DFT results

We ran HSE06 on the Mg-C pair (Mg_Si–C_Si) in 4H-silicon carbide (4H polytype, charge -1, spin 1/2, on the quasi-cubic site of Si and the quasi-cubic site of Si, about C1 symmetry, nucleus: Si with 4 C at 1.87 to 1.92 Å, 4.29 Å from the atom with the most spin) (remark: the isotropic part lacks core polarization) and found that its isotropic ²⁹Si hyperfine coupling a is -5.23 MHz and its axial ²⁹Si hyperfine coupling b (A∥ = a + 2b) is -3.33 MHz.
When B on Si's site next to interstitial Ni in diamond cubic Si (Fd-3m) (charge 0, spin 1/2, about Cs symmetry, nucleus: Si with 4 Si at 2.36 to 2.40 Å and 1 Ni at 2.77 Å, 2.77 Å from the atom with the most spin) is calculated with DD-PBE0 on HSE06 geometries (remark: another electronic state than HSE06's; the isotropic part lacks core polarization), the isotropic ²⁹Si hyperfine coupling a is -1.16 MHz and the axial ²⁹Si hyperfine coupling b (A∥ = a + 2b) is -1.90 MHz.